Simulation summary

La5In2Te2 in Cmce was studied in r²SCAN+rVV10 (remark: metallic, and in good metals electrons carry most of the heat), where its bulk over shear modulus equals 2.39, its longitudinal sound speed equals 3.43 km/s, its transverse sound speed equals 1.77 km/s, its mean sound speed equals 1.99 km/s, its Debye temperature equals 184 K and its minimum lattice thermal conductivity equals 0.38 W/(m K).